- polar o-phase (Pca21) Hf0.5Zr0.5O2(001) with RuAl(110) top and bottom contacts shorted together, 8 cation planes thick, ordered alloy, CsCl-type RuAl strained to fit the film, abrupt single-domain model, polarization counted from cubic fluorite, with 1/2 F added for each outermost cation at its top interface, polarized toward the top interface: PBEsol on r2SCAN+rVV10 geometries (remark: not checked against measurements) change in conduction band offset at the top electrode relative to the stoichiometric interface 0.44 eV